Calculated properties

| Crystal | System | Functional | Remark | Mean W-N bond length between added atoms and the substrate [Å] |
|---|---|---|---|---|
| tungsten (100) surface (bcc) with one chemisorbed or physisorbed nitrogen atom per cell | slab supercell with a 161 Å² surface area per side | r2SCAN | the bare face reconstructs in this cell | 2.19 |